We ran r²SCAN on the (100) Pd3Au3Cu2 surface (space group Immm, no. 71) (9.8 Å thick film) and found that its mean NN distance is 2.640 Å, its z_max − z_min of the slab's atomic positions is 7.884 Å and its closest atom–atom distance is 2.564 Å.
We ran LDA on La8Bi3Te4Se (space group R-3m, no. 166) and found that its density of states within about 0.4 eV of the Fermi energy is 0.488 states/eV per atom.
We ran HSE on a two-dimensional (2D) nanosheet of TiSn4Se10 and found that its computed maximum gap around the Fermi energy is 0.774 eV and its computed HOMO-LUMO gap is 0.774 eV.
We ran HISS on a (11-20)-oriented slab of Ag5Al (~9 Å thick ({110} of the parent cubic lattice), outermost Ag replaced by Cd) and found that its computed electronic band gap is 0.00 eV.
When Ga6Al4P8SbAs (space group Pm, no. 6) is calculated with mBEEF, the hole effective mass mh* harmonically averaged over directions is 0.246 m₀.
When the neutral Li interstitial (Li_i) in CdZn3Sn2O8 (space group R-3m, no. 166) (28-atom supercell, elemental reference states) is calculated with WC (remark: doubtful: it includes the strain energy of another functional's geometry), the E_form is -0.70 eV.
We ran r²SCAN on Hf2GaN (space group R-3m, no. 166) and found that its formation energy is -1.16 eV atom⁻¹.
We ran TM on Cd substituting for Pd (9-fold site) in Pd3Te2 (space group Cmcm) (16.7% Cd) and found that its density of states within about 0.4 eV of the Fermi energy is 0.501 states/eV per atom.